Relaxed structures from a DFT study of these cases:
- dicarbonyl(cyclopentadienyl)cobalt adsorbed on a full inhibitor layer of (dimethylamino)trimethylsilane (bound by SiMe3(NMe2) + H* → SiC3H9* + C2H7N; 2.8 per nm²) on amorphous SiO2 with 4.1 OH per nm²
- the reaction CoCp(CO)2 → Co(C5H5)(CO)* + CO (CoCp(CO)2 = dicarbonyl(cyclopentadienyl)cobalt) at a full inhibitor layer of (dimethylamino)trimethylsilane (bound by SiMe3(NMe2) + H* → SiC3H9* + C2H7N; 2.8 per nm²) on amorphous SiO2 with 4.1 OH per nm²
- the reaction O-H* + CoCp(CO)2 → O-Co(CO)2* + CpH (CoCp(CO)2 = dicarbonyl(cyclopentadienyl)cobalt) at a full inhibitor layer of (dimethylamino)trimethylsilane (bound by SiMe3(NMe2) + H* → SiC3H9* + C2H7N; 2.8 per nm²) on amorphous SiO2 with 4.1 OH per nm²
- the reaction O-[C3H9Si]* + CoCp(CO)2 → O-Co(CO)2* + [C3H9Si]C5H5 (CoCp(CO)2 = dicarbonyl(cyclopentadienyl)cobalt) at a full inhibitor layer of (dimethylamino)trimethylsilane (bound by SiMe3(NMe2) + H* → SiC3H9* + C2H7N; 2.8 per nm²) on amorphous SiO2 with 4.1 OH per nm²
- dicarbonyl(cyclopentadienyl)cobalt adsorbed on a full inhibitor layer of (dimethylamino)trimethylsilane (bound by SiMe3(NMe2) + H* → SiC3H9* + C2H7N; 2.8 per nm²), less one molecule per cell, on amorphous SiO2 with 4.1 OH per nm²
- the reaction O-H* + CoCp(CO)2 → O-Co(CO)2* + CpH (CoCp(CO)2 = dicarbonyl(cyclopentadienyl)cobalt) at a full inhibitor layer of (dimethylamino)trimethylsilane (bound by SiMe3(NMe2) + H* → SiC3H9* + C2H7N; 2.8 per nm²), less one molecule per cell, on amorphous SiO2 with 4.1 OH per nm²
- the reaction O-[C3H9Si]* + CoCp(CO)2 → O-Co(CO)2* + [C3H9Si]C5H5 (CoCp(CO)2 = dicarbonyl(cyclopentadienyl)cobalt) at a full inhibitor layer of (dimethylamino)trimethylsilane (bound by SiMe3(NMe2) + H* → SiC3H9* + C2H7N; 2.8 per nm²), less one molecule per cell, on amorphous SiO2 with 4.1 OH per nm²
- the reaction CoCp(CO)2 → Co(C5H5)(CO)* + CO (CoCp(CO)2 = dicarbonyl(cyclopentadienyl)cobalt) at a full inhibitor layer of (dimethylamino)trimethylsilane (bound by SiMe3(NMe2) + H* → SiC3H9* + C2H7N; 2.8 per nm²), less one molecule per cell, on amorphous SiO2 with 4.1 OH per nm²

They can include metastable forms and reference structures, such as a clean host or a free molecule. Learned potentials proposed many of the starting structures, and made any amorphous part.

A slab (C19CoH49O62Si33), relaxed in r2SCAN+rVV10 with the first 34 atoms held:
164
Lattice="12.0481 0 0 -0.1842 12.0409 0 0 0 30" pbc="T T F"
H 6.495 8.504 6
H 1.397 2.37 6.221
H 5.891 4.253 6.189
H 11.44 11.547 6.235
O 0.269 11.591 6.618
O 0.771 2.226 6.933
O 8.161 3.645 7.092
H 10.633 4.226 7.212
Si 6.606 3.958 7.436
Si 6.571 8.685 7.449
Si 0.771 0.764 7.654
O 7.192 10.182 7.744
H 2.94 4.14 7.884
Si 9.444 3.98 8.027
O 5.941 2.668 8.148
O 7.549 7.546 8.092
O 5.076 8.57 8.086
O 2.237 0.405 8.21
O 6.488 5.182 8.481
O 9.145 0.083 8.704
O 11.695 0.874 8.784
O 9.067 5.368 8.81
O 3.884 10.753 8.875
O 9.703 2.679 8.951
Si 7.654 6.183 8.968
Si 7.948 10.878 9.001
Si 3.326 0.06 9.346
Si 10.2 1.178 9.301
Si 4.285 9.267 9.312
O 8.806 9.659 9.647
O 2.968 8.441 9.835
O 6.863 11.426 10.101
O 5.329 9.28 10.562
O 2.308 11.819 10.685
Si 3.005 4.301 9.327
O 2.997 5.896 9.466
O 4.466 1.166 9.662
Si 5.351 2.522 9.653
O 4.373 3.752 9.985
O 1.799 3.586 10.142
O 7.302 6.451 10.517
Si 2.838 7.022 10.582
O 6.542 2.647 10.747
O 10.334 1.102 10.909
Si 9.217 9.498 11.217
O 1.396 6.774 11.293
O 10.687 10.044 11.543
O 11.747 3.263 11.553
O 4.135 7.03 11.577
O 9.04 3.197 11.734
Si 1.314 3.308 11.665
O 9.023 7.976 11.695
Si 7.112 11.488 11.719
Si 10.447 2.38 11.914
Si 7.69 7.087 11.937
Si 4.982 8.391 11.907
Si 7.597 2.479 11.956
Si 2.006 0.286 12.135
O 7.893 0.895 12.067
O 8.202 10.382 12.096
O 1.993 1.922 12.212
O 0.313 11.857 12.392
O 6.425 7.97 12.513
O 1.73 4.564 12.634
Si 1.175 6.098 12.766
O 5.914 11.23 12.781
O 4.017 9.246 12.867
Si 11.381 10.672 12.866
O 8.011 5.986 13.057
O 2.751 11.591 13.247
O 10.674 1.901 13.428
O 7.048 2.906 13.419
O 11.743 6.047 13.435
O 0.212 9.433 13.439
O 1.933 7.198 13.701
Si 3.382 10.263 13.949
O 10.325 11.365 13.908
Si 1.145 8.478 14.364
Si 5.928 11.355 14.424
Si 10.177 0.822 14.523
H 4.202 3.532 14.554
Si 8.334 6.246 14.637
H 1.499 2.254 14.738
H 5.121 5.035 14.701
O 6.047 0.884 14.783
O 8.621 1.196 14.821
Si 7.213 1.996 14.767
O 9.732 7.071 14.75
H 6.73 7.792 14.756
Si 11.244 6.54 14.93
O 2.343 9.427 14.872
O 4.537 10.73 14.958
O 7.14 10.597 15.15
H 1.171 11.518 15.179
C 4.526 4.305 15.256
O 7.123 7.101 15.301
O 8.598 4.898 15.446
O 0.13 7.802 15.428
H 3.629 4.816 15.617
H 0.646 3.46 15.698
H 7.912 4.255 15.701
C 1.255 2.557 15.76
O 10.928 1.01 15.922
O 6.934 2.963 16.036
O 11.376 5.372 16.013
H 2.196 2.81 16.249
H 9.482 8.92 16.215
C 1.069 11.614 16.258
H 10.032 10.586 16.42
Si 0.383 1.157 16.618
H 0.496 10.756 16.615
Si 5.499 3.599 16.676
H 2.069 11.553 16.696
C 9.345 9.829 16.799
Si 7.598 10.443 16.763
H 4.303 1.431 16.918
H 6.427 8.278 17.186
H 3.089 8.865 17.187
H 10.078 2.911 17.269
H 8.454 0.741 17.351
H 6.574 5.725 17.376
H 5.385 9.68 17.501
H 6.709 0.503 17.554
C 4.579 2.259 17.576
Si 11.058 5.187 17.641
C 6.4 9.287 17.598
C 7.686 0.031 17.661
H 8.883 4.081 17.807
H 9.243 6.865 17.818
H 9.621 9.619 17.836
C 9.912 3.752 17.943
C 6.014 4.927 17.868
H 3.662 2.671 18.007
H 0.527 9.024 17.961
H 1.188 4.08 18.09
H 10.811 7.618 18.119
C 2.691 8.556 18.141
H 1.31 5.836 18.231
H 5.119 5.375 18.31
C 10.219 6.719 18.288
H 5.169 1.857 18.401
C 0.221 1.32 18.46
C 0.676 4.973 18.451
C 1.349 8.649 18.548
H 6.618 4.522 18.683
H 6.632 9.235 18.666
H 7.639 11.875 18.729
H 11.629 0.522 18.848
H 11.879 2.269 18.814
H 1.212 1.176 18.903
H 10.011 3.389 18.969
H 4.515 7.844 19.232
C 3.449 8.008 19.239
H 10.053 6.621 19.365
H 0.588 4.892 19.537
Co 2.555 9.776 19.833
C 3.889 10.851 19.773
O 4.786 11.573 19.755
C 1.274 8.178 19.903
C 2.567 7.74 20.311
H 0.378 8.146 20.504
C 1.624 10.867 20.773
H 2.829 7.325 21.271
O 1 11.591 21.414

A slab (C19CoH49O62Si33), relaxed in r2SCAN+rVV10 with the first 34 atoms held:
164
Lattice="12.0481 0 0 -0.1842 12.0409 0 0 0 30" pbc="T T F"
H 6.495 8.504 6
H 1.397 2.37 6.221
H 5.891 4.253 6.189
H 11.44 11.547 6.236
O 0.269 11.591 6.618
O 0.771 2.226 6.933
O 8.161 3.645 7.092
H 10.633 4.226 7.212
Si 6.606 3.958 7.436
Si 6.571 8.685 7.449
Si 0.771 0.764 7.654
O 7.192 10.182 7.744
H 2.94 4.14 7.884
Si 9.444 3.98 8.027
O 5.941 2.668 8.148
O 7.549 7.546 8.092
O 5.076 8.57 8.086
O 2.237 0.405 8.21
O 6.488 5.182 8.481
O 9.145 0.083 8.704
O 11.695 0.874 8.784
O 9.067 5.368 8.81
O 3.884 10.753 8.875
O 9.703 2.679 8.951
Si 7.654 6.183 8.968
Si 7.948 10.878 9.001
Si 3.326 0.06 9.346
Si 10.2 1.178 9.301
Si 4.285 9.267 9.312
O 8.806 9.659 9.647
O 2.968 8.441 9.835
O 6.863 11.426 10.101
O 5.329 9.28 10.562
O 2.308 11.819 10.685
Si 3.012 4.296 9.329
O 3.028 5.893 9.453
O 4.471 1.162 9.662
Si 5.358 2.516 9.657
O 4.377 3.742 9.991
O 1.801 3.596 10.151
O 7.295 6.447 10.517
Si 2.856 7.017 10.569
O 6.552 2.64 10.751
O 10.338 1.095 10.909
Si 9.211 9.487 11.214
O 1.411 6.764 11.267
O 10.687 10.025 11.523
O 11.75 3.253 11.571
O 4.142 7.031 11.576
Si 1.317 3.307 11.674
O 9.017 7.966 11.695
Si 7.111 11.482 11.719
O 9.053 3.181 11.757
Si 10.458 2.359 11.933
Si 7.681 7.082 11.938
Si 4.978 8.397 11.911
Si 7.605 2.468 11.964
Si 1.996 0.283 12.132
O 7.899 0.884 12.073
O 8.197 10.371 12.095
O 1.986 1.917 12.215
O 0.308 11.835 12.384
O 6.423 7.977 12.513
O 1.736 4.565 12.64
Si 1.188 6.104 12.741
Si 11.38 10.644 12.848
O 5.907 11.232 12.779
O 4.009 9.244 12.879
O 7.992 5.983 13.064
O 2.74 11.591 13.244
O 10.694 1.858 13.442
O 7.06 2.894 13.429
O 11.737 6.081 13.356
O 0.197 9.4 13.429
O 1.947 7.201 13.683
O 10.315 11.318 13.892
Si 3.364 10.267 13.951
Si 1.143 8.463 14.36
Si 5.913 11.355 14.422
Si 10.188 0.77 14.527
Si 8.323 6.27 14.639
H 4.12 3.176 14.73
H 4.87 4.778 14.683
O 9.743 7.057 14.731
H 6.771 7.869 14.709
O 6.062 0.88 14.799
O 8.641 1.178 14.83
Si 7.236 1.984 14.776
Si 11.25 6.506 14.871
O 2.305 9.458 14.878
H 1.927 1.015 15.001
O 4.515 10.748 14.956
O 7.111 10.573 15.148
C 4.405 4.037 15.34
O 7.138 7.183 15.278
O 0.144 7.748 15.416
O 8.558 4.946 15.489
H 1.336 2.537 15.665
H 7.888 4.273 15.708
H 3.485 4.477 15.737
O 10.947 0.886 15.93
C 1.647 1.521 15.927
O 11.406 5.271 15.873
O 6.973 2.956 16.044
H 0.04 10.313 15.983
H 9.867 10.114 16.235
H 2.545 1.584 16.543
H 9.121 8.542 16.471
Si 5.545 3.56 16.73
Si 0.285 0.61 16.804
C 9.149 9.563 16.842
Si 7.496 10.378 16.775
C 0.387 10.817 16.883
H 1.443 10.587 17.023
H 6 8.419 17.091
H 10.18 2.768 17.204
H 6.421 5.857 17.153
H 4.646 1.319 17.294
H 8.631 0.578 17.361
H 6.872 0.572 17.534
Si 11.218 5.023 17.509
H 3.516 8.305 17.599
C 6.146 9.383 17.579
H 5.206 9.938 17.557
H 1.312 3.793 17.651
H 9.016 3.986 17.715
H 11.879 10.397 17.724
C 7.59 12.015 17.661
C 4.826 2.254 17.828
C 6.026 5.034 17.75
C 10.036 3.631 17.854
H 1.553 5.525 17.879
H 9.516 9.547 17.871
H 9.428 6.642 17.978
H 10.981 7.474 18.014
C 0.899 4.686 18.126
H 0.893 8.348 18.121
H 3.87 2.588 18.24
H 5.13 5.394 18.263
C 10.473 6.549 18.285
H 6.761 4.77 18.515
C 3.061 7.974 18.52
C 0.061 1.154 18.567
H 6.392 9.2 18.629
H 5.484 2.036 18.672
H 0.092 2.228 18.728
H 7.685 11.807 18.732
C 1.652 7.998 18.801
H 10.137 3.295 18.889
O 3.204 11.727 18.907
H 11.162 0.776 18.962
H 0.866 0.702 19.153
H 0.941 4.543 19.208
H 10.484 6.461 19.375
C 3.015 10.706 19.408
C 3.746 7.443 19.647
H 4.81 7.302 19.74
C 1.468 7.521 20.109
Co 2.714 9.193 20.141
C 2.766 7.199 20.644
H 0.531 7.437 20.636
H 2.957 6.833 21.641
C 2.627 9.881 21.71
O 2.567 10.345 22.761

A slab (C19CoH49O62Si33), relaxed in r2SCAN+rVV10 with the first 34 atoms held:
164
Lattice="12.0481 0 0 -0.1842 12.0409 0 0 0 30" pbc="T T F"
H 6.495 8.504 6
H 1.397 2.37 6.221
H 5.891 4.253 6.189
H 11.44 11.547 6.236
O 0.269 11.591 6.618
O 0.771 2.226 6.933
O 8.161 3.645 7.092
H 10.633 4.226 7.212
Si 6.606 3.958 7.436
Si 6.571 8.685 7.449
Si 0.771 0.764 7.654
O 7.192 10.182 7.744
H 2.94 4.14 7.884
Si 9.444 3.98 8.027
O 5.941 2.668 8.148
O 7.549 7.546 8.092
O 5.076 8.57 8.086
O 2.237 0.405 8.21
O 6.488 5.182 8.481
O 9.145 0.083 8.704
O 11.695 0.874 8.784
O 9.067 5.368 8.81
O 3.884 10.753 8.875
O 9.703 2.679 8.951
Si 7.654 6.183 8.968
Si 7.948 10.878 9.001
Si 3.326 0.06 9.346
Si 10.2 1.178 9.301
Si 4.285 9.267 9.312
O 8.806 9.659 9.647
O 2.968 8.441 9.835
O 6.863 11.426 10.101
O 5.329 9.28 10.562
O 2.308 11.819 10.685
Si 3.004 4.301 9.327
O 2.995 5.895 9.465
O 4.466 1.167 9.662
Si 5.351 2.522 9.654
O 4.373 3.752 9.985
O 1.799 3.585 10.142
O 7.302 6.452 10.517
Si 2.838 7.022 10.582
O 6.541 2.648 10.749
O 10.333 1.102 10.909
Si 9.216 9.499 11.217
O 1.396 6.774 11.293
O 10.685 10.046 11.543
O 11.746 3.263 11.554
O 4.135 7.028 11.575
O 9.039 3.196 11.737
Si 1.314 3.308 11.665
O 9.023 7.977 11.697
Si 7.111 11.489 11.719
Si 10.446 2.38 11.915
Si 7.692 7.086 11.938
Si 4.983 8.389 11.906
Si 7.596 2.479 11.959
Si 2.006 0.287 12.135
O 7.892 0.895 12.068
O 8.2 10.382 12.096
O 1.992 1.922 12.213
O 0.313 11.857 12.392
O 6.424 7.964 12.516
O 1.73 4.564 12.634
Si 1.175 6.098 12.766
O 5.91 11.231 12.778
O 4.018 9.244 12.866
Si 11.381 10.672 12.866
O 8.017 5.98 13.052
O 2.751 11.589 13.246
O 10.674 1.899 13.429
O 7.045 2.906 13.421
O 11.743 6.047 13.435
O 0.213 9.432 13.435
O 1.933 7.197 13.702
Si 3.382 10.261 13.946
O 10.326 11.364 13.911
Si 1.144 8.478 14.363
Si 5.926 11.356 14.421
Si 10.175 0.821 14.523
H 4.191 3.514 14.595
Si 8.341 6.22 14.635
H 5.1 5.024 14.749
O 6.043 0.884 14.783
O 8.618 1.192 14.817
Si 7.212 1.993 14.768
H 1.499 2.244 14.755
O 9.731 7.056 14.758
H 6.702 7.724 14.755
Si 11.249 6.537 14.932
O 2.342 9.427 14.869
O 4.536 10.73 14.956
O 7.139 10.598 15.143
H 1.181 11.525 15.181
C 4.514 4.283 15.302
O 7.12 7.055 15.307
O 8.619 4.863 15.425
O 0.128 7.805 15.427
H 0.675 3.453 15.737
H 7.928 4.235 15.704
H 3.615 4.784 15.674
C 1.266 2.537 15.784
O 10.922 1.012 15.925
O 6.938 2.953 16.044
O 11.396 5.369 16.015
H 9.48 8.919 16.191
H 2.215 2.763 16.272
C 1.054 11.598 16.26
H 10.025 10.582 16.433
Si 0.374 1.143 16.628
H 0.473 10.73 16.581
Si 5.508 3.575 16.705
H 2.044 11.53 16.717
C 9.336 9.816 16.792
Si 7.591 10.432 16.756
H 4.329 1.397 16.949
H 6.413 8.269 17.154
H 2.815 9.059 17.216
H 8.461 0.722 17.347
H 10.116 2.919 17.297
H 6.572 5.706 17.402
H 5.37 9.668 17.476
H 6.716 0.495 17.561
C 4.602 2.224 17.608
Si 11.087 5.203 17.646
C 6.384 9.274 17.576
C 7.691 0.016 17.661
H 8.916 4.093 17.815
H 9.272 6.888 17.82
H 9.604 9.583 17.826
C 6.032 4.898 17.899
H 3.683 2.629 18.043
C 9.945 3.767 17.961
H 1.248 4.144 18.085
H 10.854 7.633 18.078
C 2.508 8.723 18.194
H 1.316 5.902 18.256
C 10.255 6.745 18.278
H 0.371 9.325 18.3
H 5.197 1.825 18.432
H 5.142 5.332 18.366
C 0.206 1.306 18.47
C 0.707 5.016 18.458
H 6.609 9.21 18.645
H 6.659 4.493 18.697
H 7.649 11.856 18.727
H 11.539 0.57 18.85
H 11.945 2.287 18.823
C 1.229 8.862 18.759
H 1.175 1.075 18.922
H 10.039 3.417 18.992
H 4.398 7.871 19.041
C 3.349 8.086 19.174
H 10.108 6.672 19.359
H 0.617 4.916 19.543
Co 2.627 9.855 19.95
C 4.046 10.815 19.908
O 4.993 11.471 19.905
C 1.274 8.314 20.089
C 2.575 7.797 20.327
H 0.45 8.296 20.785
C 1.803 11.011 20.91
H 2.92 7.315 21.228
O 1.253 11.785 21.56

A slab (C12H44O60Si33), relaxed in r2SCAN+rVV10 with the first 34 atoms held:
149
Lattice="12.0481 0 0 -0.1842 12.0409 0 0 0 27.5" pbc="T T F"
H 6.495 8.504 6
H 1.397 2.37 6.221
H 5.891 4.253 6.189
H 11.44 11.547 6.235
O 0.269 11.591 6.618
O 0.771 2.226 6.933
O 8.161 3.645 7.092
H 10.633 4.226 7.212
Si 6.606 3.958 7.436
Si 6.571 8.685 7.449
Si 0.771 0.764 7.654
O 7.192 10.182 7.743
H 2.94 4.14 7.884
Si 9.444 3.98 8.027
O 5.941 2.668 8.148
O 7.549 7.546 8.092
O 5.076 8.57 8.086
O 2.237 0.405 8.21
O 6.488 5.182 8.481
O 9.145 0.083 8.704
O 11.695 0.874 8.784
O 9.067 5.368 8.81
O 3.884 10.753 8.875
O 9.703 2.679 8.951
Si 7.654 6.183 8.968
Si 7.948 10.878 9
Si 3.326 0.06 9.347
Si 10.2 1.178 9.301
Si 4.285 9.267 9.312
O 8.806 9.659 9.647
O 2.968 8.441 9.835
O 6.863 11.426 10.101
O 5.329 9.28 10.562
O 2.308 11.819 10.685
Si 3.005 4.3 9.327
O 3.004 5.895 9.463
O 4.467 1.165 9.662
Si 5.352 2.521 9.654
O 4.372 3.749 9.987
O 1.797 3.588 10.142
O 7.298 6.454 10.515
Si 2.841 7.021 10.579
O 6.542 2.647 10.75
O 10.332 1.102 10.909
Si 9.211 9.497 11.218
O 1.397 6.771 11.284
O 10.681 10.042 11.541
O 11.747 3.26 11.56
O 4.133 7.031 11.579
O 9.041 3.195 11.742
Si 1.315 3.307 11.665
O 9.018 7.976 11.7
Si 7.109 11.49 11.718
Si 10.447 2.376 11.919
Si 7.687 7.084 11.938
Si 4.98 8.392 11.909
Si 7.597 2.478 11.959
Si 1.999 0.286 12.133
O 7.894 0.894 12.068
O 8.195 10.38 12.097
O 1.994 1.922 12.211
O 0.302 11.864 12.38
O 6.42 7.962 12.519
O 1.733 4.563 12.634
Si 1.176 6.097 12.757
O 5.904 11.238 12.773
O 4.016 9.251 12.867
Si 11.381 10.671 12.859
O 8.015 5.97 13.043
O 2.728 11.588 13.255
O 10.672 1.893 13.433
O 7.047 2.902 13.423
O 11.74 6.048 13.414
O 0.224 9.437 13.423
O 1.932 7.196 13.696
Si 3.371 10.262 13.95
O 10.33 11.357 13.911
Si 1.146 8.479 14.357
Si 5.915 11.357 14.416
Si 10.173 0.811 14.525
H 4.233 3.506 14.587
Si 8.348 6.191 14.625
H 1.506 2.103 14.728
H 5.117 5.03 14.74
O 6.041 0.884 14.786
O 8.616 1.178 14.818
Si 7.215 1.987 14.768
O 9.731 7.039 14.754
H 6.693 7.676 14.775
Si 11.253 6.533 14.913
O 2.341 9.423 14.874
O 4.523 10.745 14.954
O 7.121 10.587 15.138
C 4.538 4.285 15.292
O 7.123 7.006 15.316
H 0.991 11.299 15.322
O 8.648 4.827 15.396
O 0.12 7.807 15.411
C 1.293 2.437 15.748
H 0.723 3.366 15.673
H 7.96 4.208 15.703
H 3.628 4.773 15.654
O 10.911 0.998 15.933
O 11.431 5.365 15.994
O 6.953 2.943 16.05
H 2.252 2.657 16.217
H 9.442 8.899 16.201
H 9.98 10.564 16.418
C 0.991 11.512 16.389
Si 0.359 1.105 16.646
Si 5.531 3.591 16.703
H 2.032 11.494 16.72
C 9.298 9.801 16.795
Si 7.549 10.401 16.754
H 0.462 10.695 16.888
H 4.337 1.425 16.969
H 6.404 8.224 17.161
H 8.375 0.708 17.354
H 10.091 3.011 17.36
H 6.666 5.684 17.396
H 5.32 9.596 17.435
H 6.639 0.441 17.567
C 4.609 2.259 17.619
Si 11.19 5.243 17.638
C 6.344 9.235 17.562
C 7.439 12.023 17.668
H 9.584 9.581 17.827
H 8.965 4.266 17.858
C 6.078 4.909 17.89
H 9.496 7.036 17.874
H 3.691 2.678 18.04
C 9.975 3.882 18.006
H 1.335 4.103 17.964
H 11.126 7.693 18.062
H 1.455 5.849 18.187
H 5.204 5.395 18.333
C 10.487 6.838 18.291
C 0.83 4.974 18.385
C 0.17 1.368 18.478
H 5.2 1.872 18.452
H 6.547 9.186 18.636
H 6.67 4.484 18.704
H 7.594 11.823 18.733
H 11.927 2.371 18.775
H 11.477 0.667 18.874
H 1.126 1.138 18.958
H 10.056 3.552 19.046
H 10.379 6.778 19.378
H 0.774 4.842 19.468

A slab (C12H44O60Si33), relaxed in r2SCAN+rVV10 with the first 34 atoms held:
149
Lattice="12.0481 0 0 -0.1842 12.0409 0 0 0 27.5" pbc="T T F"
H 6.495 8.504 6
H 1.397 2.37 6.221
H 5.891 4.253 6.189
H 11.44 11.547 6.235
O 0.269 11.591 6.618
O 0.771 2.226 6.933
O 8.161 3.645 7.092
H 10.633 4.226 7.212
Si 6.606 3.958 7.436
Si 6.571 8.685 7.449
Si 0.771 0.764 7.654
O 7.192 10.182 7.743
H 2.94 4.14 7.884
Si 9.444 3.98 8.027
O 5.941 2.668 8.148
O 7.549 7.546 8.092
O 5.076 8.57 8.086
O 2.237 0.405 8.21
O 6.488 5.182 8.481
O 9.145 0.083 8.704
O 11.695 0.874 8.784
O 9.067 5.368 8.81
O 3.884 10.753 8.875
O 9.703 2.679 8.951
Si 7.654 6.183 8.968
Si 7.948 10.878 9
Si 3.326 0.06 9.347
Si 10.2 1.178 9.301
Si 4.285 9.267 9.312
O 8.806 9.659 9.647
O 2.968 8.441 9.835
O 6.863 11.426 10.101
O 5.329 9.28 10.562
O 2.308 11.819 10.685
Si 3.009 4.31 9.332
O 3.004 5.902 9.488
O 4.468 1.166 9.662
Si 5.356 2.518 9.657
O 4.373 3.746 9.988
O 1.79 3.619 10.152
O 7.347 6.456 10.529
Si 2.842 7.034 10.601
O 6.549 2.636 10.756
O 10.352 1.093 10.906
Si 9.206 9.498 11.212
O 1.404 6.79 11.329
O 10.682 10.079 11.434
O 11.76 3.271 11.6
O 4.127 7.049 11.605
O 9.062 3.186 11.737
Si 1.333 3.339 11.682
O 9.048 7.986 11.735
Si 7.112 11.496 11.711
Si 10.465 2.359 11.91
Si 5 8.4 11.928
Si 7.611 2.469 11.965
Si 7.722 7.076 11.974
Si 2.01 0.328 12.121
O 7.933 0.889 12.067
O 8.178 10.368 12.09
O 2.029 1.96 12.21
O 0.296 11.943 12.339
O 6.435 7.933 12.517
O 1.755 4.59 12.659
Si 11.39 10.711 12.74
O 5.871 11.295 12.727
Si 1.205 6.124 12.809
O 4.028 9.271 12.888
O 8.106 5.945 13.044
O 0.289 9.492 13.238
O 2.745 11.646 13.24
O 10.669 1.892 13.441
O 7.075 2.898 13.429
O 11.79 6.02 13.525
O 1.922 7.263 13.741
O 10.277 11.325 13.764
Si 3.383 10.323 13.937
H 10.052 3.827 14.125
Si 1.128 8.596 14.289
Si 5.929 11.387 14.372
Si 10.177 0.736 14.481
H 4.223 3.035 14.483
Si 8.662 5.615 14.533
O 9.335 4.143 14.68
H 4.859 4.673 14.695
O 6.112 0.897 14.786
Si 7.276 2.021 14.802
O 8.661 1.174 14.869
O 2.279 9.567 14.86
O 4.532 10.805 14.944
Si 11.365 6.577 15.026
O 9.766 6.739 14.956
O 7.147 10.556 14.985
H 1.561 1.944 15.121
C 4.36 3.845 15.205
O 0.008 8.036 15.308
H 3.365 4.181 15.503
O 7.459 5.639 15.602
O 11.018 0.719 15.825
H 9.574 8.982 15.785
H 0.658 3.28 15.851
H 7.324 4.754 15.979
C 1.208 2.361 16.07
O 6.923 2.945 16.089
O 11.905 5.643 16.226
H 6.532 7.739 16.153
H 2.872 6.202 16.406
Si 7.463 10.012 16.533
H 1.452 11.214 16.461
H 2.095 2.623 16.645
C 9.266 9.612 16.619
H 9.879 10.516 16.606
Si 5.367 3.295 16.67
H 2.343 7.826 16.84
H 5.317 8.845 16.818
H 4.406 0.996 16.88
Si 0.137 1.102 16.919
C 6.368 8.549 16.866
C 2.372 6.789 17.179
C 0.924 11.612 17.329
H 7.753 0.264 17.507
C 4.641 1.825 17.549
H 5.813 5.62 17.482
H 9.482 9.071 17.543
Si 0.679 6.134 17.611
H 0.271 10.824 17.713
C 7.055 11.37 17.744
H 5.981 11.564 17.763
C 5.57 4.654 17.926
H 6.557 8.145 17.865
H 11.641 8.346 17.889
H 3.72 2.129 18.056
H 3.008 6.763 18.068
H 1.674 11.825 18.097
H 10.653 2.556 18.21
H 5.326 1.468 18.32
H 1.394 3.845 18.316
C 11.263 1.677 18.429
H 4.633 4.765 18.479
C 11.73 7.439 18.488
H 10.588 0.874 18.741
H 6.35 4.403 18.651
H 10.724 7.081 18.72
C 0.853 4.682 18.755
H 7.352 11.072 18.754
H 11.929 4.317 19.089
H 11.918 1.91 19.27
H 0.166 7.705 19.432
H 1.405 5.009 19.641
